The band of the O-H stretch of OH bonded to Hf and Si (one mode per cell) at the reacting site before the step Hf-O-H* + Hf(NMe2)4 → Hf-O-Hf(NMe2)3* + HNMe2 (earlier: HfCl4 binds at O-H and loses Cl as HCl, then H2O replaces the grafted group's Cl with OH, releasing HCl (three times)) on (101) surface of α-cristobalite SiO2 with 4.9 Q³ silanols/nm² (1.6 nm² surface cell) was studied in DFT-PBEsol (remark: not checked against measurements), where its infrared band strength per cell for out-of-plane polarisation equals 23 km/mol.